When the band of the Si-O stretch of O bonded to Hf and Si (one mode per cell) at the reacting site after the step Hf-O-H* + InMe3 → Hf-O-InMe2* + CH4 (earlier: HfCl4 binds at O-H and loses Cl as HCl, then H2O replaces the grafted group's Cl with OH, releasing HCl (three times)) on α-cristobalite SiO2(101) with 4.9 single silanols per nm² (1.6 nm² cell) is calculated with PBEsol (remark: the product may have lower forms), the mean bond distance of the stretching bonds is 1.621 Å.
When the band of the symmetric N-H stretch of hydrogen-bonded NH2 bonded to Si (one mode per cell) at the reacting site after the step Ru(dmbd)(CO)3 → Ru(dmbd)(CO)2* + CO (dmbd = 2,3-dimethylbutadiene) on β-Si3N4(0001) functionalized with NH2 at 6.0/nm² and NH at 6.0/nm² (cell area 1.5 nm²) is calculated with rev-vdW-DF2 (remark: the product may have lower forms), the mean bond distance of the stretching bonds is 1.018 Å.
We ran PBEsol on the band of the antisymmetric Hf-O stretch of OH bonded to two Hf (3 modes per cell) at the reacting site after the step O-H* + HfCl4 → O-HfCl3* + HCl on hydroxylated monoclinic HfO2(001), with 7.6 bridging OH per nm² (1.1 nm² cell) (remark: the product may have lower forms) and found that its mean bond distance of the stretching bonds is 2.118 Å.
We ran PBEsol on the band of the Mo-C stretch of C bonded to three Mo and O (one mode per cell) at the reacting site after the step CoCp(CO)2 → Co(C5H5)(CO)* + CO* on pristine Mo(110) slab (cell area 1.1 nm²) (remark: the product may have lower forms) and found that its mean bond distance of the stretching bonds is 2.166 Å.